First-principles data

## C18H17N3O2 (space group P-1)
r2SCAN+rVV10 results
VB1–VB2 splitting: 0.07 eV

## Ca3Rh2(SeO3)6 (space group R-3c)
r2SCAN results
VB1–VB2 splitting: 0.00 eV

## zero-dimensional perovskite Cs4PbBr6
r2SCAN+rVV10 results
VB1–VB2 splitting: 0.00 eV

## Ag5AuF8 (space group I-4)
r2SCAN results
VB1–VB2 splitting: 0.30 eV

## CoP2 (space group P21/c)
r2SCAN results
VB1–VB2 splitting: 0.45 eV

## NaZnPO4 (space group P21/c)
r2SCAN results
VB1–VB2 splitting: 0.00 eV

## Cs3GeCl7 (space group P4/mbm)
r2SCAN+rVV10 results
VB1–VB2 splitting: 0.00 eV

## Ba2Hf3Se8 (space group C2/m)
r2SCAN+rVV10 results
VB1–VB2 splitting: 0.00 eV

## PmOCl (space group P4/nmm)
r2SCAN results
VB1–VB2 splitting: 0.00 eV

## AgScTe2 (space group R3m)
r2SCAN+rVV10 results
VB1–VB2 splitting: 0.00 eV

## FrIBr6 (space group C2/m)
r2SCAN+rVV10 results
VB1–VB2 splitting: 0.11 eV

## Ta2RhIrSn2 (space group Pm)
r2SCAN results
VB1–VB2 splitting: 0.00 eV

## CdTe (space group P6422)
r2SCAN+rVV10 results
VB1–VB2 splitting: 0.37 eV

## LiMgInF6 (space group P42nm)
r2SCAN results
VB1–VB2 splitting: 0.06 eV

## CoBO3 (space group R-3c)
r2SCAN+U results
VB1–VB2 splitting: 0.25 eV

## C8H10Ag2N6O4S (space group C2/c)
r2SCAN+rVV10 results
VB1–VB2 splitting: 0.00 eV